Crystal & Symmetry & System & Method & Remark & Surface energy [J/m²] \\
\hline
tetragonal NaGaSe$_2$ & I4/mcm, No. 140 & (101) surface plane, 4.9 Å slab & optB88-vdW & doubtful: it includes the strain energy of another functional's geometry & 0.3 \\
monoclinic ZrHfSi$_2$ & P2$_1$/m, No. 11 & (010) surface plane, 7.5 Å slab & r²SCAN & doubtful: it includes the strain energy of another functional's geometry & 1.9 \\
monoclinic GeSiN$_2$O & P2$_1$, No. 4 & (100) surface plane, 9.6 Å slab & PBE+D3(BJ) & doubtful: it includes the strain energy of another functional's geometry & 1.8 \\
Si2CGe & R3m & (11-20) surface, 6.8 Å film & PBE+D3(BJ) & doubtful: it includes the strain energy of another functional's geometry & 0.7 \\